First-principles data

compound; space group; case; functional; remark; result
amorphous SiO₂ film surface with an areal OH density of 4.1/nm²; -; reaction O-H* + MoO2Br2 → O-MoO2Br* + HBr, 1.45 nm² cell; ωB97M-V//r2SCAN+rVV10; "not checked against measurements; one patch of a glass that a learned potential made; the slab has a lower form"; "reaction energy before product desorption, relative to the separated reactants -0.27 eV; ΔEr for non-interacting reactants going to non-interacting products 0.05 eV; by-product desorption energy 0.32 eV"
diamond cubic Si; -; C-Al pair (Cᵢ–Al_{Si}), charge 0, spin 1/2, about C2v symmetry, nucleus: Si with 4 Si at 2.34 to 2.36 Å, 5.26 Å from the atom with the most spin, mean of 4 alike; r2SCAN on HSE06 geometries; -; Voronoi atomic spin population ρ 0.013 electrons
GaInO₄Zn; No. 160; substitutional Au impurity at the Zn site (AuZn), ordered model, charge +1; HSE06 (partly with r2SCAN force constants) + T-matrix; "not checked against measurements; the defect's scattering is probably a little low; a weak resonance can come from the cell's size; the real, disordered material conducts heat much less well"; resonance frequency for phonon scattering 2.1 THz
ruthenium cluster (n = 4) on a bare monoclinic-phase HfO₂(1̄11) substrate; -; unreacted with the surface; r2SCAN+rVV10; this method missed its lab check; energy of the heaped or upright form less the flat-lying form 0.17 eV